Relaxed structures from a DFT study of a kink in the B step (close-packed, with a triangular microfacet) on the (111) surface of Co (Fm-3m); unreconstructed, from the vicinal (13 15 7) surface with kinks 8.6 Å apart and terraces 7.1 Å wide

They can include metastable forms, forms that only their symmetry keeps from distorting, and reference structures, such as a clean host or a free molecule. Many lattices were held, and may come from another functional.

A slab (73 Co atoms, net moment 120.7 μB), relaxed in PBEsol:
73
Lattice="8.8272 0 0 1.6975 7.1458 0 0 0 23.8" pbc="T T F"
Co 2.371 1.157 6.124
Co 8.845 1.716 6.265
Co 6.459 2.285 6.417
Co 4.079 2.803 6.553
Co 1.699 3.368 6.714
Co 8.16 3.926 6.859
Co 5.786 4.498 7.019
Co 3.406 5.054 7.153
Co 9.849 5.621 7.321
Co 7.467 6.177 7.481
Co 5.097 6.743 7.609
Co 1.013 0.156 7.756
Co 7.46 0.72 7.908
Co 5.083 1.276 8.061
Co 2.719 1.866 8.296
Co 9.166 2.432 8.453
Co 6.791 2.995 8.605
Co 4.414 3.569 8.761
Co 2.043 4.142 8.929
Co 8.497 4.702 9.085
Co 6.129 5.258 9.26
Co 3.753 5.827 9.412
Co 10.194 6.392 9.59
Co 7.81 6.949 9.753
Co 3.737 0.364 9.92
Co 1.356 0.927 10.093
Co 7.802 1.487 10.252
Co 5.421 2.052 10.412
Co 3.05 2.629 10.607
Co 9.502 3.189 10.768
Co 7.124 3.752 10.922
Co 4.753 4.324 11.088
Co 2.377 4.891 11.245
Co 8.828 5.457 11.405
Co 6.451 6.018 11.577
Co 4.077 6.577 11.738
Co 0 0 11.9
Co 6.448 0.568 12.062
Co 4.074 1.128 12.223
Co 1.696 1.689 12.395
Co 8.148 2.255 12.555
Co 5.772 2.822 12.712
Co 3.4 3.393 12.878
Co 1.022 3.957 13.032
Co 7.475 4.517 13.193
Co 5.104 5.094 13.388
Co 2.722 5.659 13.548
Co 9.169 6.219 13.707
Co 6.788 6.782 13.88
Co 2.715 0.197 14.047
Co 0.33 0.754 14.21
Co 6.771 1.319 14.388
Co 4.396 1.888 14.54
Co 2.028 2.444 14.715
Co 8.482 3.004 14.871
Co 6.111 3.577 15.039
Co 3.733 4.151 15.195
Co 1.359 4.714 15.347
Co 7.806 5.28 15.504
Co 5.441 5.869 15.739
Co 3.065 6.425 15.892
Co 9.512 6.989 16.044
Co 5.428 0.402 16.191
Co 3.057 0.969 16.319
Co 0.675 1.524 16.479
Co 7.119 2.092 16.647
Co 4.739 2.648 16.781
Co 2.365 3.22 16.941
Co 8.825 3.778 17.086
Co 6.446 4.343 17.247
Co 4.066 4.861 17.383
Co 1.68 5.43 17.535
Co 8.154 5.988 17.676

A slab (55 Co atoms, net moment 91.9 μB), relaxed in PBEsol:
55
Lattice="8.8272 0 0 1.6975 7.1458 0 0 0 20.9" pbc="T T F"
Co 7.456 6.233 6.151
Co 5.111 6.798 6.292
Co 1.024 0.228 6.443
Co 7.471 0.73 6.576
Co 5.091 1.305 6.737
Co 2.725 1.867 6.894
Co 9.174 2.438 7.047
Co 6.797 2.988 7.179
Co 4.412 3.561 7.347
Co 2.033 4.115 7.512
Co 8.485 4.679 7.642
Co 6.099 5.239 7.794
Co 3.722 5.807 7.939
Co 10.177 6.361 8.096
Co 7.808 6.945 8.322
Co 3.729 0.365 8.478
Co 1.35 0.927 8.637
Co 7.802 1.493 8.784
Co 5.43 2.07 8.954
Co 3.059 2.636 9.124
Co 9.517 3.186 9.288
Co 7.139 3.748 9.436
Co 4.754 4.316 9.612
Co 2.377 4.883 9.779
Co 8.83 5.445 9.938
Co 6.447 6.008 10.108
Co 4.073 6.569 10.268
Co 0 0 10.45
Co 6.451 0.577 10.632
Co 4.078 1.138 10.792
Co 1.695 1.7 10.962
Co 8.147 2.263 11.121
Co 5.771 2.829 11.288
Co 3.386 3.398 11.464
Co 1.008 3.959 11.612
Co 7.466 4.51 11.776
Co 5.095 5.076 11.946
Co 2.723 5.653 12.116
Co 9.174 6.219 12.263
Co 6.796 6.78 12.422
Co 2.717 0.201 12.578
Co 0.348 0.784 12.804
Co 6.802 1.339 12.961
Co 4.425 1.906 13.106
Co 2.039 2.467 13.258
Co 8.492 3.031 13.388
Co 6.112 3.585 13.553
Co 3.728 4.158 13.721
Co 1.351 4.708 13.853
Co 7.8 5.279 14.006
Co 5.434 5.841 14.163
Co 3.054 6.415 14.324
Co 9.501 6.918 14.457
Co 5.414 0.348 14.608
Co 3.069 0.912 14.749
